bare Ru(0001) slab, full inhibitor layer of benzenethiol (bound by PhSH → C6H5* + S* + ½ H2), 1.57 nm² cell, 1.9 molecules per nm²; optB88-vdW//r²SCAN+rVV10 (remark: r2SCAN+rVV10 missed its lab check on layers' densities and losses; the first product reacted further; this form may be reached only by further steps); mean reaction energy per molecule -4.09 eV; reaction energy of putting back the most weakly held molecule -3.82 eV
amorphous SiO<sub>2</sub> with 4.1×10¹⁴ OH/cm², full inhibitor layer of acetic acid (bound by AcOH + OH* → C2H3O2* + H2O), 1.45 nm² cell, 3.4 molecules per nm²; rev-vdW-DF2//r²SCAN+rVV10 (remark: r2SCAN+rVV10 missed its lab check on layers' densities and losses; one patch of a glass that a learned potential made; the slab has a lower form); mean reaction energy per molecule 0.12 eV; reaction energy of putting back the most weakly held molecule 0.13 eV
bare W(110) slab, full inhibitor layer of 1-hexene (bound by BuCHCH2 → C6H11* + ½ H2), 1.48 nm² cell, 3.4 molecules per nm²; r²SCAN+rVV10 (remark: this method missed its lab check on layers' densities and losses); mean reaction energy per molecule -1.80 eV; reaction energy of putting back the most weakly held molecule -0.50 eV
amorphous HfO2 with 6.7 OH per nm², full inhibitor layer of diethyl sulfide (bound by Et2S → Et2S*), 1.19 nm² cell, 2.5 molecules per nm²; r²SCAN+rVV10 (remark: this method missed its lab check on layers' densities and losses; one patch of a glass that a learned potential made; this layer may not form); mean reaction energy per molecule -0.90 eV; reaction energy of putting back the most weakly held molecule -0.81 eV